Calculated properties

At the PBEsol level, Mg2LaBiO6 [R3] (R3 order with 50% unlike pairs) shows a formation energy of -2.28 eV/atom.
At the optB86b-vdW level, rhombohedral tin telluride (Sn2Te3) [R-3m] (remark: doubtful: it includes the strain energy of another functional's geometry) shows a formation energy of -0.16 eV/atom.